Simulation summary

Ba₃FeO₇Sb (#107) was studied in r²SCAN+U, where its relative volume change on filling with lithium equals 6.1 %, its average Li intercalation voltage equals 0.43 V, its decomposition energy after filling with lithium (negative if stable) equals 112 meV/atom and its mean lithium binding energy at interstitial sites equals 0.43 eV.